First-principles data

Compound, Symmetry, System, Theory, Remark, Volume per atom [Å³/atom]
HfTaSi2C4, P3m1, -, HSE06, -, 12.7
Ga2CS, I-42d, -1.2% biaxial strain in the (100) plane, PBEsol, doubtful: two programs disagree under PBEsol, 15.4
Ta3Mo5, P4/mmm, -, HSE06, -, 16.3
InAlS2, Cc, -, PET-OMAD-S (machine-learned potential), -, 23.2